First-principles data

At the r²SCAN level, tetragonal Au5Ag4 (I4/mmm) shows a reflectance (λ = 450 nm) of 37 %, a reflectance (λ = 550 nm) of 88 %, a reflectance (λ = 633 nm) of 93 % and a reflectance (λ = 650 nm) of 93 %.
At the r²SCAN level, monoclinic CuNiCa (Cm) shows a reflectance (λ = 450 nm) of 53 %, a reflectance (λ = 550 nm) of 56 %, a reflectance (λ = 633 nm) of 56 % and a reflectance (λ = 650 nm) of 56 %.
According to r2SCAN+rVV10, monoclinic In2Sr3As4 (C2/c) has a nearest-neighbour bond length d(In–As) of 2.62 Å and a nearest-neighbour bond length d(Sr–As) of 3.03 Å.
At the HSE06 level, orthorhombic ordered Ba0.5Sr1.5Si (Pmc21) shows a calculated minimum direct band gap of 0.54 eV and a calculated E_gap with SO coupling of 0.54 eV.
According to r²SCAN, tetragonal Os2HoSi2 (I4/mmm) (remark: metallic, and in good metals electrons carry most of the heat) has a K/G of 2.00, a longitudinal sound velocity vL of 5.01 km/s, a shear-wave speed cs of 2.74 km/s, a Debye-averaged speed of sound of 3.06 km/s, a Debye temperature θD of 358 K and a glass limit of κ_lat of 0.90 W/mK.
According to r²SCAN, orthorhombic K2Rb2F5 (Cmce) has an abs(CQ) for K of 2.08 MHz and a highest K NQR frequency of 1.04 MHz.
At the r²SCAN level, orthorhombic ZnCaSrSi3 (Fmmm) shows an incompressibility of 65 GPa.
According to r²SCAN, tetragonal BiNi2S (I-42d) has an electronic density of states N(EF) with SO coupling of 0.32 per eV per atom.